First-principles data

## Si-I, complex formed by an interstitial O atom and a substitutional Te atom (O_{i}–Te_{Si}), charge +1, Cs symmetry, local vibrational mode: the highest of 2, an asymmetric Si-O-Si stretch
DFT (r2SCAN) results
harmonic wavenumber ν̃: 1134 1/cm
harmonic vibrational frequency (64-site supercell, single k-point): 1129 1/cm
harmonic vibrational frequency with ¹⁸O substituted for ¹⁶O at the defect O atom: 1083 1/cm

## OH-terminated α-cristobalite SiO2(101) with 4.9 single Si-OH groups per nm², band of the C-C stretch of CH bonded to two C and Hf (mixed with the bend of CH bonded to two C and Hf; the highest in wavenumber of 3 such; 2 modes per cell) at the reacting site after the step O-H* + Hf(MeCp)2Me(OMe) → O-Hf(MeCp)2(OMe)* + CH4, 1.6 nm² cell
rev-vdW-DF2 results
remark: such values missed their lab check in r2SCAN+rVV10; the product may have lower forms
ω_harm (intensity-weighted mean): 1489 1/cm

## NH2/NH-terminated β-Si3N4(0001) (6.0 NH2 nm⁻², 6.0 NH nm⁻²), band of the bend of NH bonded to two Si (the lower in wavenumber of 2 such; one mode per cell) at the reacting site before the step N-H* + SiMe2(NMe2)2 → N-SiMe2(NMe2)* + HNMe2, 1.5 nm² cell
rev-vdW-DF2 results
remark: such values missed their lab check in r2SCAN+rVV10; less sure, as it couples to atoms that were held
band position (harmonic approximation): 781 1/cm

## bare monoclinic HfO2 (-111) slab, gain peak (mostly the antisymmetric C-H stretch of CH3 bonded to Si) in the infrared difference spectrum (after less before, reacting groups only, field normal to the surface, 20 cm-1 line width) of the step SiMe3(NMe2) → SiMe3* + NMe2*, 1.3 nm² cell
r²SCAN+rVV10 results
remark: such values missed their lab check in r2SCAN+rVV10; the product may have lower forms
band position (harmonic approximation): 3088 1/cm

## 4H-SiC (P6_3mc), complex formed by interstitial C and a Sc-on-Si substitution (C_{i}–Sc_{Si}), 4H polytype, charge +1, Cs symmetry, local vibrational mode: the only one, mainly a stretch of C-C
DFT (r2SCAN) results
harmonic wavenumber ν̃: 1765 1/cm
harmonic LVM frequency (defect carbon as ¹³C instead of ¹²C): 1731 1/cm
harmonic wavenumber for ¹²C → ¹³C substitution at a site 1.26 Å from the C atom of the defect: 1730 1/cm